single Cu adatom on Mg-substituted Ta(110) (Mg in 1/4 of the top layer) | r2SCAN+rVV10 (remark: the added element's arrangement is assumed) | shortest interatomic distance to Ta at the top of the lowest hopping barrier 2.41 angstrom | height h at the TS of the most favorable hop, above the top atom of the clean surface 1.47 angstrom | atoms-in-molecules (AIM) charge at the saddle point of the minimum-barrier hop -0.59 e | absolute value of the Hirshfeld-projected spin moment on the adatom, easiest-hop TS 0.00 Bohr magnetons
a single Mo adatom on bare θ-TaN(0001), ending in Ta | rev-vdW-DF2 | distance to the closest Ta atom at the energetically most favorable site 2.57 angstrom | adsorption height at the most stable site, measured from the clean surface's topmost atom 1.90 angstrom | Bader charge at the most stable site -0.45 e | absolute Hirshfeld spin moment of the adatom at its most stable site 0.00 Bohr magnetons
isolated W adatom on one Ta layer pseudomorphic with Mo(110) | r2SCAN+rVV10 (remark: the added element's arrangement is assumed) | shortest interatomic distance to Ta at the top of the lowest hopping barrier 2.46 angstrom | height h at the TS of the most favorable hop, above the top atom of the clean surface 1.93 angstrom | atoms-in-molecules (AIM) charge at the saddle point of the minimum-barrier hop -0.53 e | absolute value of the Hirshfeld-projected spin moment on the adatom, easiest-hop TS 0.63 Bohr magnetons